First-principles data

Within PET-MAD-S 1.6 (machine-learned potential), Au1 C4 Cu1 Rb2 (P4/mmm) (SL with (m, n) = (2, 2)) is found to have a formation energy per atom of 0.1 eV per atom. Within DFT-r2SCAN, Ca2 Mo1 O8 Se1 (P2/c) (SL with (m, n) = (2, 2)) is found to have a harmonic average of the effective mass of holes over crystal directions of 2.336 mₑ. VMoSe2Te2 (P3m1) was studied in rev-vdW-DF2, where its magnetic moment equals 0.1 μB/atom. ordered MnAl$_{0.5}$Ga$_{0.5}$ (P4/mmm) was studied in DFT-r2SCAN, where its near-Fermi-level density of states (DOS, window half-width ≈ 0.4 eV) equals 0.473 states/eV per atom, its spin polarisation near the Fermi level equals -32.75 %, its largest on-site spin moment equals 2.958 μB and its orbital magnetic moment of the most magnetic element equals 0.011 μB. Within WC, Ti1 W1 (Pm$\bar{3}$m) is found to have an average volume per atom of 16 Å^3/atom. La2 Lu2 O1 Si2 (I4/mmm) was studied in HSE12s, where its average volume per atom equals 23 Å^3/atom. Within r2SCAN+rVV10, CuAl2-type dichromium boride is found to have a near-Fermi-level density of states (DOS, window half-width ≈ 0.4 eV) of 0.743 states/eV per atom. SrLiIn2Sn (I4mm) was studied in DFT-r2SCAN, where its calculated density equals 5.520 g/cc, its average nearest-neighbour interatomic distance equals 2.901 Å, its a-axis length equals 4.613 Å, its c lattice constant equals 12.52 Å and its mean Li–neighbor distance (5 nearest neighbors) equals 2.785 Å. TaAu4Ag (P4/mmm) was studied in PET-MAD-S 1.6 (machine-learned potential), where its average volume per atom equals 18 Å^3/atom. As2 C1 Cs1 K1 (Cm) (SL with (m, n) = (3, 3)) was studied in DFT-HSE06, where its calculated energy gap equals 1.9 eV. Fe4PtNi (P6/mmm) was studied in r2SCAN-L, where its magnetic moment equals 1.6 μB/atom. Within DFT-r2SCAN, Co1 Ru3 Sc2 (R$\bar{3}$m) is found to have a magnetic moment of 0.1 μB/atom.